Simulation summary

Calculations on a neutral $\mathrm{In_{P}}$ center (site 3 of 5) in InGa$_{3}$AlP$_{5}$ (R3m) (40-atom cell) with HSE03 (remark: doubtful) yield a total spin moment m$_{s}$ of the cell of 0.500 μ_B and a maximum spin magnetic moment on a single atom of 0.049 μ_B.

With PBEsol, we obtain for a neutral $\mathrm{V_{Bi}}$ center in Bi$_{2}$GeO$_{5}$ (Cmc2$_{1}$) (32-atom cell) a total spin moment m$_{s}$ of the cell of 0.993 μ_B and a maximum spin magnetic moment on a single atom of 0.133 μ_B.

Calculations on a neutral $\mathrm{Br_{i}}$ center in rock salt rubidium bromide (32-atom cell) with PBEsol yield a total spin moment m$_{s}$ of the cell of 1 μ_B and a maximum spin magnetic moment on a single atom of 0.277 μ_B.

With LDA, we obtain for a neutral $\mathrm{V_{Tl}}$ center in a sheet of thallium(I) oxide (Tl$_{2}$O) (36-atom cell) (remark: doubtful) a total spin moment m$_{s}$ of the cell of 0.000 μ_B and a maximum spin magnetic moment on a single atom of 0.000 μ_B.

Calculations on a $\mathrm{Hg_{Al}}$ center (site 4 of 6) in GaAl$_{6}$N$_{7}$ (R3m) (16.7% Hg) with rSCAN yield a total spin moment m$_{s}$ of the cell of 1 μ_B and a maximum spin magnetic moment on a single atom of 0.725 μ_B.

With PBEsol, we obtain for Bi substituting for Cd (next to 1 Se and 3 Te) in Cd2SeTe (R3m) (1 in 14) (remark: doubtful) a total spin moment m$_{s}$ of the cell of 0.499 μ_B and a maximum spin magnetic moment on a single atom of 0.090 μ_B.

Calculations on a neutral $\mathrm{Li_{i}}$ center in ScGa$_{2}$N$_{3}$ (P3m1) (48-atom cell) with PBEsol (remark: doubtful: the moment doesn't fit the electron count, so bands are partly filled on this k-mesh) yield a total spin moment m$_{s}$ of the cell of 0.870 μ_B and a maximum spin magnetic moment on a single atom of 0.121 μ_B.

Calculations on C substituting for N (site 3 of 8) in GeSi2N4 (Pm) (12.5% C) with r2SCAN+D3(BJ) yield a total spin moment m$_{s}$ of the cell of 1 μ_B and a maximum spin magnetic moment on a single atom of 0.244 μ_B.

With HSEsol, we obtain for a $\mathrm{Ge_{Ga}}$ center (site 4 of 4) in InGa$_{2}$N$_{3}$ (P3m1) (25% Ge) (remark: doubtful) a total spin moment m$_{s}$ of the cell of 0.120 μ_B and a maximum spin magnetic moment on a single atom of 0.060 μ_B.

With PBE+D3(BJ), we obtain for a $\mathrm{In_{Sn}}$ center in HfSnS$_{4}$ (P-3m1) (1 in 4) (remark: doubtful: the moment doesn't fit the electron count, so bands are partly filled on this k-mesh) a total spin moment m$_{s}$ of the cell of 0.562 μ_B and a maximum spin magnetic moment on a single atom of 0.070 μ_B.

Calculations on a neutral $\mathrm{V_{Sn}}$ center (site 1 of 3) in Sn$_{3}$GeO$_{8}$ (Pmmm) (24-atom cell) with r2SCAN yield a total spin moment m$_{s}$ of the cell of 4 μ_B and a maximum spin magnetic moment on a single atom of 0.469 μ_B.

Calculations on a neutral $\mathrm{F_{i}}$ center in Li$_{2}$TaNbO$_{6}$ (R3) (40-atom cell) with PBE yield a total spin moment m$_{s}$ of the cell of 1 μ_B and a maximum spin magnetic moment on a single atom of 0.153 μ_B.